Simulation summary

Crystal  System  Theory  Remark  Result
amorphous 1:4:1 indium-gallium-zinc oxide  O atom (bonded to 1 In, 2 Ga and 1 Zn; 2.37 Å from the defect) at interstitial H (charge -1; as a hydroxyl; nearest metals Ga at 2.3 Å, Ga at 2.5 Å, Ga at 2.5 Å, Ga at 2.6 Å and Ga at 2.7 Å)  r2SCAN  such values missed their lab check; a learned potential made the glass; it may ionize in a larger cell; metals trap two of the electrons, and in HSE06 such forms are almost never as stable as charge +1  quadrupole coupling C_Q of ¹⁷O 3.32 MHz; field-gradient asymmetry η 0.78
amorphous In-Zn oxide (In:Zn = 1:3)  O atom (bonded to 4 Zn; 3.26 Å from the defect) (the lower in coupling of 2 such) at an O vacancy with one H 3.5 Å away (charge -1; as H on metal; the missing O was bonded to 1 In and 3 Zn; the metals nearest to the vacant site are Zn at 1.5 Å, Zn at 2.0 Å, Zn at 2.1 Å, In at 2.1 Å and In at 3.5 Å)  LAK on r2SCAN geometries  such values missed their lab check; a learned potential made the glass; it may ionize in a larger cell; metals trap two of the electrons, and in HSE06 such forms are almost never as stable as charge +1  quadrupole coupling C_Q of ¹⁷O -1.76 MHz
amorphous indium-gallium oxide (1:1 In:Ga)  O atom (bonded to 2 In and 1 Ga; 2.48 Å from the defect) at an O vacancy holding one H (charge -1; as H on metal; the missing O was bonded to 3 In and 1 Ga; nearest metals In at 1.6 Å, Ga at 1.7 Å, In at 2.4 Å, In at 2.4 Å and Ga at 3.6 Å)  r2SCAN  such values missed their lab check; a learned potential made the glass; metals trap two of the electrons, and in HSE06 such forms are almost never as stable as charge +1  quadrupole coupling C_Q of ¹⁷O 5.61 MHz; field-gradient asymmetry η 0.61
amorphous 2:3:1 indium-gallium-zinc oxide  O atom (bonded to 2 In and 1 Ga; 3.26 Å from the defect) at an O vacancy (charge +2; the missing O was bonded to 2 In and 2 Ga; nearest metals Ga at 2.2 Å, In at 2.4 Å, In at 2.5 Å, Ga at 3.0 Å and Ga at 3.3 Å)  HSE06 on r2SCAN geometries  such values missed their lab check; a learned potential made the glass  quadrupole coupling C_Q of ¹⁷O 5.09 MHz
amorphous gallium-zinc oxide (1:1 Ga:Zn)  O atom (bonded to 2 Ga and 1 Zn; to 3 Ga and 1 Zn without the defect; 3.91 Å from the defect) at interstitial H (charge -1; as a hydroxyl; nearest metals Ga at 2.4 Å, Ga at 2.6 Å, Zn at 2.7 Å, Ga at 2.8 Å and Ga at 2.8 Å)  LAK on r2SCAN geometries  such values missed their lab check; a learned potential made the glass; metals trap two of the electrons  quadrupole coupling C_Q of ¹⁷O 5.02 MHz
amorphous indium-gallium oxide (3:1 In:Ga)  O atom (bonded to 2 In and 1 Ga; 3.50 Å from the defect) at interstitial H (charge -1; as a hydroxyl; nearest metals In at 2.6 Å, In at 2.6 Å, In at 3.0 Å, In at 3.0 Å and Ga at 3.2 Å)  HSE06 on r2SCAN geometries  such values missed their lab check; a learned potential made the glass; it may ionize in a larger cell; metals trap two of the electrons, and in HSE06 such forms are almost never as stable as charge +1; includes a lasting rearrangement of the glass  quadrupole coupling C_Q of ¹⁷O 4.34 MHz
amorphous Ga-Zn oxide (Ga:Zn = 2:1)  O atom (bonded to 2 Ga and 2 Zn at 1.85 to 2.23 Å), defect-free, quenched sample 3  LAK on r2SCAN geometries  such values missed their lab check; a learned potential made the glass  quadrupole coupling C_Q of ¹⁷O -3.77 MHz
amorphous In-Ga-Zn oxide (In:Ga:Zn = 1:1:4)  O atom (bonded to 4 Zn; 3.07 Å from the defect) at an O vacancy holding one H (charge -1; as H on metal; the missing O was bonded to 1 Ga and 2 Zn; nearest metals Zn at 1.4 Å, Ga at 1.8 Å, Zn at 2.0 Å, Zn at 3.4 Å and In at 3.6 Å)  HSE06 on r2SCAN geometries  such values missed their lab check; a learned potential made the glass; it may ionize in a larger cell; metals trap two of the electrons, and in HSE06 such forms are almost never as stable as charge +1  quadrupole coupling C_Q of ¹⁷O 2.51 MHz
amorphous indium-zinc oxide (1:5 In:Zn)  O atom (bonded to 4 Zn; 3.01 Å from the defect) at interstitial H (charge -1; as a hydroxyl; nearest metals Zn at 2.3 Å, Zn at 2.5 Å, Zn at 2.5 Å, Zn at 2.5 Å and In at 2.8 Å)  r2SCAN  such values missed their lab check; a learned potential made the glass; it may ionize in a larger cell; metals trap two of the electrons, and in HSE06 such forms are almost never as stable as charge +1; includes a lasting rearrangement of the glass  quadrupole coupling C_Q of ¹⁷O 2.84 MHz; field-gradient asymmetry η 0.86
amorphous In-Zn oxide (In:Zn = 1:1)  O atom (neighbours Zn at 2.02 Å (which has 5 O), In at 2.17 Å (5 O), In at 2.18 Å (5 O), Zn at 2.29 Å (4 O); 2.66 Å from the defect) at an O vacancy (charge 0; the missing O was bonded to 2 In and 2 Zn; nearest metals In at 1.7 Å, In at 2.0 Å, Zn at 2.1 Å, Zn at 2.5 Å and In at 3.6 Å)  LAK on r2SCAN geometries  such values missed their lab check; a learned potential made the glass  quadrupole coupling C_Q of ¹⁷O -2.15 MHz; field-gradient asymmetry η 0.38
amorphous indium-zinc oxide (5:1 In:Zn)  O atom (bonded to 3 In and 1 Zn at 2.07 to 2.20 Å), quenched sample no. 3, free of defects  LAK on r2SCAN geometries  such values missed their lab check; a learned potential made the glass  quadrupole coupling C_Q of ¹⁷O 2.50 MHz
amorphous 1:3:6 indium-gallium-zinc oxide  O atom (bonded to 2 Ga and 1 Zn; 3.83 Å from the defect) at interstitial H (charge -1; as H on metal; nearest metals Zn at 1.6 Å, Zn at 1.8 Å, Zn at 2.6 Å, Ga at 2.9 Å and Ga at 3.4 Å)  r2SCAN  such values missed their lab check; a learned potential made the glass; usually not the lowest form at this charge; includes a lasting rearrangement of the glass  quadrupole coupling C_Q of ¹⁷O 5.97 MHz; field-gradient asymmetry η 0.24
amorphous form of Ga2O3  O atom (bonded to 3 Ga at 1.84 to 1.94 Å) (the 3rd highest in coupling of 3 such), quenched sample no. 7, free of defects  LAK on r2SCAN geometries  such values missed their lab check; a learned potential made the glass  quadrupole coupling C_Q of ¹⁷O 4.21 MHz
amorphous gallium-zinc oxide (1:5 Ga:Zn)  O atom (bonded to 1 Ga and 3 Zn; 3.84 Å from the defect) at an O vacancy holding two H (charge +2; as one H on metal and a hydroxyl; the missing O was bonded to 4 Zn; nearest metals Zn at 1.9 Å, Zn at 2.0 Å, Zn at 2.4 Å, Zn at 2.7 Å and Zn at 3.5 Å)  r2SCAN  such values missed their lab check; a learned potential made the glass  quadrupole coupling C_Q of ¹⁷O 2.46 MHz; field-gradient asymmetry η 0.77
amorphous 5:1:6 indium-gallium-zinc oxide  O atom (bonded to 4 In; 2.94 Å from the defect) at an O vacancy (charge +2; the missing O was bonded to 2 In and 2 Zn; nearest metals Zn at 2.1 Å, In at 2.2 Å, In at 2.6 Å, Zn at 2.8 Å and Zn at 3.1 Å)  LAK on r2SCAN geometries  such values missed their lab check; a learned potential made the glass  quadrupole coupling C_Q of ¹⁷O 4.30 MHz
amorphous 1:3:2 indium-gallium-zinc oxide  O atom (bonded to 1 In, 1 Ga and 1 Zn; 3.42 Å from the defect) at an O vacancy with one H 3.8 Å away (charge -1; as H on metal; the missing O was bonded to 3 Ga; the metals nearest to the vacant site are Ga at 1.4 Å, In at 2.1 Å, Zn at 2.4 Å, Ga at 3.3 Å and Ga at 3.4 Å)  HSE06 on r2SCAN geometries  such values missed their lab check; a learned potential made the glass; metals trap two of the electrons, and in HSE06 such forms are almost never as stable as charge +1  quadrupole coupling C_Q of ¹⁷O 4.36 MHz
amorphous indium-gallium oxide (1:2 In:Ga)  O atom (bonded to 3 Ga at 1.86 to 1.97 Å), quenched sample no. 8, free of defects  LAK on r2SCAN geometries  such values missed their lab check; a learned potential made the glass  quadrupole coupling C_Q of ¹⁷O 5.32 MHz
amorphous indium-zinc oxide (2:1 In:Zn)  O atom (bonded to 4 In at 2.14 to 2.34 Å), quenched sample no. 5, free of defects  LAK on r2SCAN geometries  such values missed their lab check; a learned potential made the glass  quadrupole coupling C_Q of ¹⁷O 2.37 MHz
amorphous gallium-zinc oxide (5:1 Ga:Zn)  O atom (bonded to 2 Ga and 1 Zn; 2.85 Å from the defect) at an O vacancy holding two H (charge 0; as two H on metals; the missing O was bonded to 3 Ga; nearest metals Ga at 1.7 Å, Ga at 1.9 Å, Ga at 2.0 Å, Ga at 3.2 Å and Zn at 3.2 Å)  HSE06 on r2SCAN geometries  such values missed their lab check; a learned potential made the glass; includes a lasting rearrangement of the glass; the sign means little, as η is near 1  quadrupole coupling C_Q of ¹⁷O 4.47 MHz
amorphous indium-gallium oxide (1:5 In:Ga)  O atom (bonded to 1 In and 2 Ga; 2.22 Å from the defect) at an O vacancy holding one H (charge -1; as H on metal; the missing O was bonded to 1 In and 2 Ga; nearest metals Ga at 1.3 Å, Ga at 1.8 Å, In at 2.4 Å, Ga at 3.1 Å and Ga at 3.6 Å)  r2SCAN  such values missed their lab check; a learned potential made the glass; the structure isn't a minimum in HSE06; it may ionize in a larger cell; metals trap two of the electrons, and in HSE06 such forms are almost never as stable as charge +1  quadrupole coupling C_Q of ¹⁷O 4.79 MHz; field-gradient asymmetry η 0.67
amorphous 10:1:1 indium-gallium-zinc oxide  O atom (bonded to 3 In and 1 Zn; 2.75 Å from the defect) at interstitial H (charge -1; as H on metal; nearest metals Zn at 1.9 Å, Ga at 2.0 Å, In at 2.1 Å, In at 3.1 Å and In at 3.1 Å)  HSE06 on r2SCAN geometries  such values missed their lab check; a learned potential made the glass; usually not the lowest form at this charge  quadrupole coupling C_Q of ¹⁷O 4.03 MHz
amorphous In-Ga-Zn oxide (In:Ga:Zn = 2:1:3)  O atom (bonded to 3 In and 1 Zn; 3.14 Å from the defect) at an O vacancy (charge 0; the missing O was bonded to 3 In; nearest metals In at 1.9 Å, In at 2.0 Å, In at 2.6 Å, Ga at 2.7 Å and Ga at 3.2 Å)  r2SCAN  such values missed their lab check; a learned potential made the glass  quadrupole coupling C_Q of ¹⁷O 2.13 MHz; field-gradient asymmetry η 0.32
amorphous In-Ga oxide (In:Ga = 2:1)  O atom (bonded to 1 In and 2 Ga at 1.82 to 2.20 Å), defect-free, quenched sample 7  r2SCAN with semicore states  such values missed their lab check; a learned potential made the glass  quadrupole coupling C_Q of ¹⁷O 4.84 MHz
amorphous In-Ga-Zn oxide (In:Ga:Zn = 3:2:1)  O atom (bonded to 2 In and 2 Ga; 2.73 Å from the defect) at an O vacancy holding two H (charge +2; as one H on metal and a hydroxyl; the missing O was bonded to 2 In, 1 Ga and 1 Zn; nearest metals Zn at 1.8 Å, Ga at 1.9 Å, In at 2.8 Å, In at 2.8 Å and In at 3.2 Å)  LAK on r2SCAN geometries  such values missed their lab check; a learned potential made the glass  quadrupole coupling C_Q of ¹⁷O -2.44 MHz